First-principles data

r²SCAN+rVV10 gives the reaction O-H* + SiMe3(NHSiMe3) → O-SiMe3* + SiMe3(NH2) (first ligand exchange) on hydroxylated α-cristobalite SiO2(101) with 4.9 single silanols per nm² (1.63 nm² cell) a Bader net atomic charge on the reacting O atom, transition state of -1.61 e, a Bader net atomic charge on the reacting H atom, transition state of 0.46 e, a Bader net atomic charge on the reacting Si atom, transition state of 2.99 e and a Bader net atomic charge on the reacting N atom, transition state of -1.66 e.